Task: estimate the GGA-PBE result for ordered CoGe0.5Si0.5 (space group P21) (-0.5% uniaxial strain along [010]).
Answer: unit cell dimension a 4.535 Å, length of lattice vector b 4.508 Å, unit-cell edge length c 4.551 Å, crystallographic density Dx 7.802 g cm⁻³, mean NN distance 2.338 Å and shortest Si–X distance (X in the first shell) 2.319 Å